First-principles data

ScSbO4 (Cmmm); r2SCAN; conduction-band effective mass 0.36 m0
Ga2O3 (R3m), -1.5% biaxial strain in the (0001) plane, other dimensions held; BEEF-vdW; elastic strain energy 8.084 meV/atom; average in-plane stress (σxx + σyy)/2 (tensile > 0) -7.891 GPa
PdSbAs (Pmn2_1); HSE06; average volume per atom 21 Å³ per atom
ordered In0.4Al0.6P0.4Sb0.6 (R3m), at 2 GPa; PET-OMat-S (machine-learned potential); lowest zone-centre optic mode frequency (negative when imaginary) 29.76 cm⁻¹
In2Ni3W (P4/mmm); TPSS; E_f 0.0 eV per atom
HfCaNa2Te4 (P2/m), -1.6% biaxial strain in the (001) plane; HSE06; average volume per atom 30 Å³ per atom
SrPdO3 (P6322); PBEsol; bulk modulus B0 99 GPa
InAg2BS4 (I-4), +3% biaxial strain in the (001) plane, other dimensions held; GW (G0W0@HSE06); theoretical band gap Eg 2.3 eV
SnGe3Si6 (I-4m2), -3% uniaxial strain along [110]; HSE06; theoretical direct gap Eg,dir 0.776 eV; elastic strain energy 6.991 meV/atom; applied uniaxial stress (σ > 0 for tension) -3.285 GPa
CaCs2I4 (I4/mmm), -0.8% biaxial strain in the (001) plane; PBEsol (remark: without LO-TO splitting); ω_max(Γ) 204 cm⁻¹
ordered KAlSe1.5Te0.5 (C2), on the lattice of Ag2Al2Se3Te; HSE06; theoretical band gap Eg 2.9 eV
MgZnCd5Te7 (Cm), at 3 GPa; HSE06; distance from cadmium to the furthest atom in its first coordination sphere 2.785 Å; volume strain εV -6.278 %
ZnTa2C (R-3m); PET-MAD-S 1.6 (machine-learned potential); bulk modulus B0 171 GPa
Mo2PtS3Se3 (P3m1); HSE06 (remark: doubtful: it includes the strain energy of another functional's geometry); E_f -0.4 eV per atom
NiFe5 (P2/m); r2SCAN; E_f 0.0 eV per atom
PtHfO4 (I4_1md), on the lattice of GePtO4; HSE06; theoretical band gap Eg 3.4 eV
AgTiMg4 (P4/mmm); PET-MAD-S 1.6 (machine-learned potential); bulk modulus B0 53 GPa
AlMnCr (I4mm); LAK; average volume per atom 12 Å³ per atom
Rb2PtP2 (Cmcm), on the lattice of Cs2PtP2; r2SCAN; mean nearest-neighbor separation 2.740 Å; average first-shell bond length around the Rb site 3.804 Å
InBN2 (P-4m2); WC; conduction-band effective mass 0.15 m0
MgNiRuZr (F-43m); HSE06; bulk modulus B0 150 GPa
Bi5Y3O4 (C2), on the lattice of Y3Sc5O4; HSEsol; theoretical band gap Eg 0.0 eV
Ca3GeO5 (P-43m); SevenNet-l3i5 (machine-learned potential) (remark: without LO-TO splitting); ω_max(Γ) 734 cm⁻¹
WSnO4 (Pnna), +1.5% biaxial strain in the (001) plane; PBEsol; lowest zone-centre optic mode frequency (negative when imaginary) 24.17 cm⁻¹